Q: What does r2SCAN+D4 give for VTe₄I (P-1)?
A: The net moment is 0.0 μB per atom.

Task: estimate the r2SCAN with independent particles and HSE06's gap, where absorption reaches 1 per μm result for B4 ZnO.
Answer: photon energy at which absorption reaches 1 per μm 2.55 eV

When CuS (P63/mmc) is measured, the cohesive energy is 668 kJ/mol (heats of formation). When CuS (hexagonal, P63/mmc) is measured, the density is 4.6 g/cm³ (298 K).
Q: What does r2SCAN+rVV10 give for CuS (R-3m)?
A: The density is 4.64 g/cm³, the cohesive energy is 3.69 eV/atom and the states at Fermi level is 0.294 per eV per atom.

Task: estimate the r2SCAN+rVV10 result for AcCuSb₂ (P4/nmm).
Answer: spin polarisation of the current, negative for the minority spin 0.0 %

Task: estimate the r²SCAN result for rhombohedral β-CuSCN.
Answer: net moment 0.0 μB per atom

Task: estimate the r²SCAN result for YMg₂ZnN₃ (P6₃/mmc).
Answer: energy of formation -1.0 eV per atom

Experimentally, Ta3Si (PTi3 type, P42/n) has a density of 14.11 g/cm³.
Task: estimate the r2SCAN+rVV10 result for A15 Ta₃Si.
Answer: density 14.43 g/cm³, energy above competing phases 177 meV/atom, cohesive energy 7.77 eV/atom and states at Fermi level 1.13 per eV per atom

Q: What does r²SCAN give for LaPtP (I4₁md)?
A: The volume is 21 Å³ per atom.

Task: estimate the an independent-particle absorption spectrum (r2SCAN, shifted to HSE06's gap) result for AlTh₂TaO₈ (P2).
Answer: electronic permittivity by independent particles 4.10, long-wave birefringence by independent particles 0.049, long-wave refractive index by independent particles 2.02, birefringence at 589 nm, if that lies below the direct gap 0.055, refractive index at 589 nm, if that lies below the direct gap 2.06 and spread of the onset of absorption between polarisations 0.24 eV

Task: estimate the r²SCAN result for SrPd₂Ga₂ (I4/mmm).
Answer: share of sunlight that a flat surface absorbs 29 %, plasmonic quality −ε1/ε2 at 633 nm 1.10, reflectance at 633 nm 71 %, transmittance of daylight through a film 10 nm thick 46 %, contrast of the reflectance between polarisations at 633 nm 12 points and ratio of the second-greatest to the greatest of the three principal plasma energies 0.97

Q: What does HSE give for 2H-LiTaS₂?
A: The computed band gap is 1.1 eV.

Task: estimate the r2SCAN+rVV10 result for Ti₂O₃(C₄O₄) (Cmmm) (remark: without LO-TO splitting).
Answer: top optical phonon 1816 cm⁻¹

Task: estimate the r2SCAN+rVV10 result for Pb₆Sn (R-3m).
Answer: energy of formation 0.0 eV per atom

Q: What does r²SCAN give for Sr₃Sc₂O₅I₂ (Cmcm)?
A: The net moment is 0.0 μB per atom.

Task: estimate the r2SCAN with spin-orbit coupling result for Cd₃PoSe₂ (Imm2).
Answer: band gap by r2SCAN with spin-orbit coupling 0.06 eV and topological band gap by r2SCAN 0.06 eV

Task: estimate the r²SCAN result for VIr₂B₂ (Cc) (remark: the magnetic order is undecided).
Answer: net moment 0.0 μB per atom

Q: What does r²SCAN give for SrGaSi (P-6m2)?
A: The volume is 24 Å³ per atom.

Task: estimate the r2SCAN+rVV10 result for Li₂AgBiSe₃ (Cc).
Answer: computed band gap 1.8 eV

Q: What does r²SCAN give for B₆Bi (Pm-3m)?
A: The energy of formation is 0.4 eV per atom.

Q: What does r²SCAN give for BaIn₂Te₄ (I422)?
A: The density is 5.39 g/cm³, the energy above competing phases is 14 meV/atom and the cohesive energy is 3.24 eV/atom.

When SnI2 (monoclinic, C2/m) is measured, the density is 5285 kg/m³ (298 K).
Q: What does optB86b-vdW give for SnI2 (P-3m1)?
A: The density is 5.09 g/cm³ and the energy above competing phases is -254 meV/atom.

Q: What does r²SCAN give for LiCaBi (Pnma)?
A: The volume is 26 Å³ per atom.

Q: What does r2SCAN+rVV10 give for RbCl₄ (I4₁/amd)?
A: The density is 2.59 g/cm³, the energy above competing phases is 252 meV/atom, the cohesive energy is 2.04 eV/atom and the states at Fermi level is 0.33 per eV per atom.

Task: estimate the r²SCAN result for Ca2NdAlO5 (P4mm).
Answer: volume 12 Å³ per atom

Q: What does an optimally tuned hybrid with spin-orbit coupling give for TaNbCl8 (C2)?
A: The computed band gap is 2.6 eV.

Task: estimate the r2SCAN+D4 result for LaIO₄ (Cc).
Answer: volume 15 Å³ per atom

Task: estimate the r²SCAN result for Ba₃CaBr₈ (P-43m).
Answer: net moment 0.0 μB per atom

Q: What does isotropic Eliashberg theory in PBEsol, with spin-orbit coupling give for C15 LaPt₂?
A: The superconducting temperature by isotropic Eliashberg theory, with spin-orbit coupling is 0.0 K.

Q: What does a learned potential, which relaxed it where DFT didn't give for AgSr₃BiO₆ (R-3c)?
A: The volume, as a learned potential alone relaxes it is 15.16 Å³ per atom, the formation energy, as a learned potential alone relaxes it is -2.122 eV per atom and the energy above rivals, as a learned potential alone relaxes it is -10 meV per atom.

Q: What does r²SCAN give for NiGeS (Pmn2₁)?
A: The net moment is 0.0 μB per atom.

Q: What does HSE give for K₂Bi₂Ta₂WO₁₂ (Aea2)?
A: The computed least direct gap is 1.94 eV.

Q: What does r²SCAN give for MgSi(PO₄)₂ (C2/m)?
A: The net moment is 0.0 μB per atom.